## (101) surface of α-cristobalite SiO2 with 4.9 Si–H bonds per nm², tetrakis(ethylmethylamido)hafnium adsorbed, surface cell area 1.63 nm²
r²SCAN+rVV10 results
closest Hf···H contact, Hf of the molecule to H of the surface: 3.06 Å
net charge of the adsorbed molecule by Bader charge analysis: 0.01 e